| formula | case | method | remark | wall energy [mJ/m²] |
|---|---|---|---|---|
| 180° domain wall on the (010) plane of Pca2_1 ZrO2 | with the tetragonal pattern reversed and the polar layers in register, which is locally Pbca, strained across the polar axis by +3% along a and 0% along b | HSE06 on r²SCAN+rVV10 geometries | not checked against measurements | 54.1 |